Calculated properties

At the DFT-r2SCAN level, the (100) facet of YMnSiN in P4/nmm, no. 129 (film thickness 7.2 Å) (remark: doubtful: it includes the strain energy of another functional's geometry) shows a surface energy of 1.7 J/m2.
According to DFT-r2SCAN, the point defect In$_{\mathrm{Al}}$ in NiAl$_2$O$_4$ (nickel(II) aluminate) in I4$_1$/amd, no. 141 (1-in-8 replacement) (remark: doubtful: the run may have ended in a false, metastable or unconverged electronic or spin state) has a substitution energy of 3.1 eV.